DFT results

According to r²SCAN, RhMg2H5 (I4mm) has a net moment of 0.00 μB per atom. According to r2SCAN+U, WCr2MnO8 (Immm) has a net moment of 0.00 μB per atom.